Simulation summary

hafnium titanium vanadium nitride HfTi2V2N5 in I4/mmm, No. 139
functional: r2SCAN meta-GGA
calculated electronic band gap: 0.00 eV

RhAsP in P21
functional: TASK
remark: doubtful
hole eff. mass (directional harmonic avg.): 0.449 m_0

SrAc2S2H4(100) surface in I4/mmm, No. 139, 8.3 Å film
functional: vdW-DF-cx
ionization potential (IP): 4.11 eV

TiSnS4 in I-4, Al substituting for Ti, 1 in 5
functional: r2SCAN meta-GGA
net spin magnetization integrated over the cell: 0.999 Bohr magnetons
largest local spin magnetic moment μ_spin: 0.106 Bohr magnetons

strontium silver phosphide SrAgP in P6_3/mmc, No. 194, (11-20) face, 8.7 Å film
functional: HSE06 hybrid DFT
nearest-neighbor distance averaged over all atoms: 2.681 angstrom
vertical distance between the film's topmost and bottommost nuclei: 6.530 angstrom
shortest interatomic distance: 2.446 angstrom

barium silver indium phosphide BaAgInP2 in C2/m, No. 12, point defect Vac_In^×, 30-atom cell, from the pure elements
functional: r2SCAN meta-GGA
ΔEf: 2.32 eV

intermetallic Y2Pt6Al, (001) slab, about 12 Å thick (on the ordered crystal's own axes), with Au for the outermost Pt
functional: HSE06 hybrid DFT
remark: doubtful
mean density of states in a window of roughly ±0.2 eV centred on EF: 0.390 states/eV per atom

CdZn5S5Se in Cm, No. 8, point defect Vac_Zn^× (site 2 of 5), 36-atom cell, from the pure elements
functional: optB88-vdW
remark: doubtful: it includes the strain energy of another functional's geometry
ΔEf: 3.75 eV

Cs2GeBr6 in Fm-3m, No. 225
functional: HISS+SOC
effective mass of electrons: 0.50 m_0

hexagonal WC in P-6m2, Sc substituting for W, 1 in 18
functional: BEEF-vdW
mean density of states in a window of roughly ±0.4 eV centred on EF: 0.317 states/eV per atom

Bi2O2ClBr in P4mm, No. 99, point defect Pb_Bi (site 2 of 2), 1 in 8
functional: PET-OMat-S+D3(BJ) (machine-learned potential)
ΔE_sub: 0.64 eV

AgHg2AlS4 in I-42m
functional: r2SCAN meta-GGA
calculated widest DOS gap near the Fermi level EF: 0.874 eV
calculated energy separation between the highest filled and lowest empty states: 0.874 eV

thallium iron sulfide Tl2Fe3S4 in C2/m, No. 12, point defect Vac_Tl^×, 36-atom cell, from the pure elements
functional: r2SCAN+rVV10
remark: doubtful: it includes the strain energy of another functional's geometry
ΔEf: -4.97 eV

rubidium indium phosphide RbInP in C2/m, No. 12
functional: MACE-MPA-0 (machine-learned potential)
softest optical mode frequency at q = 0 (negative if unstable): 44.56 cm-1

BiSbOS2 in Cm, No. 8
functional: WC
excess enthalpy over a mechanical mixture of C2/m Bi2OS2 and C2/m Sb2OS2: -2.615 meV/atom

In4S3Se3(100) surface in C2, No. 5, 4.9 Å film
functional: HSE06 hybrid DFT
calculated direct gap Eg,dir: 1.603 eV

gamma-molybdenum monocarbide, point defect Si_C, 1 in 18
functional: r2SCAN meta-GGA
mean density of states in a window of roughly ±0.4 eV centred on EF: 0.241 states/eV per atom

Ti4Mn2Rh4Au2Al3Ga in Fmm2, No. 42
functional: HSE06 hybrid DFT
formation energy per atom: -0.64 eV per atom

strontium nickel fluoride SrNi2F6 in P-31m, No. 162, (11-20) face, 10.4 Å film
functional: SevenNet-0 (machine-learned potential)
γ_surf: 0.62 J/m^2

yttrium sesquiselenide (Y2Se3) in Fddd, No. 70
functional: DFT (PBEsol)
formation energy per atom: -1.91 eV per atom

intermetallic Ta2NbRu in Fm-3m, No. 225, point defect Vac_Ru^×, 32-atom cell
functional: MVS
mean density of states in a window of roughly ±0.4 eV centred on EF: 0.770 states/eV per atom

intermetallic Hf4InSn(101) surface in P4/mcc, No. 124, 6.5 Å film
functional: HSE06 hybrid DFT
calculated electronic band gap: 0.00 eV

BiSb2GaTe6 in Cm, No. 8, 2D sheet, 1 layer
functional: HSE03
calculated electronic band gap: 0.74 eV

indium gallium aluminum oxide InGaAl2O6 in C2/c, No. 15, (001) face, 10.4 Å film
functional: MACE-MPA-0+D3(BJ) (machine-learned potential)
γ_surf: 1.20 J/m^2

cesium sodium lead fluoride CsNaPbF6 in P312, No. 149, point defect Vac_F^×, 27-atom cell, from the pure elements
functional: AM05
remark: doubtful: it includes the strain energy of another functional's geometry
ΔEf: 2.79 eV

MgTi4N5 in Immm
functional: SevenNet-l3i5 (machine-learned potential)
formation energy per atom: -1.61 eV per atom

La4NP2Bi in Cmcm, No. 63, point defect Vac_P^×, 32-atom cell
functional: r2SCAN meta-GGA
mean density of states in a window of roughly ±0.4 eV centred on EF: 0.345 states/eV per atom

cesium vanadium fluoride Cs2VF4 in I4/mmm, No. 139, (001) face, 21.9 Å film
functional: r2SCAN meta-GGA
remark: not the ground state
ionization potential (IP): 0.94 eV

intermetallic BaCaZn(100) surface in I4mm, No. 107, 13.5 Å film
functional: DFT (PBEsol)
γ_surf: 0.63 J/m^2

intermetallic CoNi2Cu in I4/mmm, No. 139
functional: DFT (PBEsol)
formation energy per atom: 0.06 eV per atom

CaCo2SiGe in I4mm, No. 107, point defect Zn_Si, 1 in 5
functional: SCAN+rVV10
remark: doubtful: it includes the strain energy of another functional's geometry
ΔE_sub: 1.73 eV

intermetallic Mg9InSn2 in P4/mmm, No. 123, point defect Sn_i^×, 24-atom cell, from the pure elements
functional: optB86b-vdW
remark: doubtful: it includes the strain energy of another functional's geometry
ΔEf: 1.95 eV